LiNbO3-type LiTaO3; DFT (PBEsol); Hill shear modulus: 88.41 GPa; Young's modulus (Voigt–Reuss–Hill average): 217.3 GPa; elastic stiffness constant C11: 238.7 GPa; elastic stiffness constant C12: 57.86 GPa; elastic stiffness constant C13: 87.14 GPa; elastic stiffness constant C33: 269.5 GPa; vs experiment: shear modulus 92.02 GPa (trigonal, 298 K, Hill average of measured adiabatic single-crystal elastic constants), Young's modulus 200 GPa (approximate value), C11 233 GPa (298 K), C12 47 GPa (trigonal, single crystal, constant electric field), C13 81.1 GPa (single crystal, 298 K, constant field), C33 279.8 GPa (trigonal, single crystal)
In4Ga2P3As3 (Cm), neutral P-on-Ga antisite (next to 1 As and 3 P), 36-atom cell; DFT (PBEsol); calculated occupied-unoccupied gap: 0.000 eV
M'-type YTaO4, (0 1 0) slab, slab thickness = 16.3 Å; DFT (PBEsol); E_vac − E_VBM: 7.63 eV
Pt2CdSn (P-6m2); PET-OMAD-S (machine-learned potential); K0: 125 GPa
γ-MoC; DFT (LDA); density of states within about 0.2 eV of the Fermi energy: 0.220 states/eV per atom; Fermi velocity averaged over the Fermi surface: 5.469 10⁵ m/s
Ag4Al (R-3m), (10-11) slab, slab thickness = 10.0 Å; DFT (r2SCAN); surface energy per unit area: 0.96 J m-2
BaCuO3 (P6_3/mmc); SevenNet-0 (machine-learned potential); elastic stiffness constant C44: 5.73 GPa; highest zone-center phonon frequency of the computed cell: 554.0 cm-1; Poisson's ratio (Hill): 0.385
Pt2B (P63/mmc), (10-10) surface, 5.1 Å film; DFT (PBE); surface energy per unit area: 1.11 J m-2
InGaZnO4 (R3m), (11-20) slab, slab thickness = 8.2 Å; DFT (PBEsol); electron affinity (EA): 4.67 eV
GeSi3C3Sn (P3m1), neutral C vacancy (next to 3 Si and 1 Sn), 32-atom cell; DFT (r2SCAN); density of states within about 0.4 eV of the Fermi energy: 0.183 states/eV per atom
LaYAl2O6 (Imm2), neutral Y-site vacancy (V_Y), 40-atom supercell, referenced to the pure elements; DFT (r2SCAN); formation energy: 13.15 eV
ordered Sn0.5Ge0.5Se (Pmc2_1), two-dimensional structure, 2L; HSE06@PBE (remark: doubtful); electron affinity (EA): 3.83 eV
LiAgTa2O6 (R32); DFT (PBE); K0: 147 GPa
NaLi2N3O6 (Imm2); DFT (PBEsol); average volume per atom: 11.2 A^3/atom
Zr2PdZn, slab model of the (110) surface, ~10 Å thick, outermost Pd replaced by Pt; DFT (PBE); calculated band gap: 0.00 eV
IrSbS (Pmn2_1), (0 1 0) slab, slab thickness = 9.8 Å; DFT (LDA); workfunction: 4.57 eV
ScTaC2 (R-3m), (11-20) slab, slab thickness = 4.8 Å; RPBE; calculated band gap: 0.00 eV
LiGdSe2 (R-3m); DFT (r2SCAN); largest on-site spin moment: 6.771 μB
ordered Ca0.25Sr0.75 (Pm-3m); PW91; density of states within about 0.2 eV of the Fermi energy: 1.065 states/eV per atom; Fermi velocity averaged over the Fermi surface: 2.666 10⁵ m/s
HfTi3 (P4/mmm), (110) surface, 4.2 Å film; DFT (LDA); calculated band gap: 0.00 eV
rutile-type SiO2, P substitutional on O (P_O), sublattice concentration 1/16; DFT (LDA) (remark: doubtful: it includes the strain energy of another functional's geometry); substitutional energy: 10.74 eV
CoNiH2 (P4/mmm); DFT (PBEsol); density of states within about 0.4 eV of the Fermi energy: 0.759 states/eV per atom; spin polarisation of the electronic states near the Fermi level: -53.80 %; largest on-site spin moment: 1.003 μB; mixing energy relative to NiH and CoH in the Fm-3m structure: 38.81 meV per atom
phenacite-type Ge3N4, (0001) slab, slab thickness = 7.7 Å; DFT (PBEsol); surface energy per unit area: 2.16 J m-2
MoSiC2 (P-4m2), neutral C antisite on the Si site (C_Si), biaxially strained by +1% in the (001) plane (ordered-cell indices), supercell of 32 atoms, chemical potentials of the pure elements; DFT (PBE); formation energy: 2.42 eV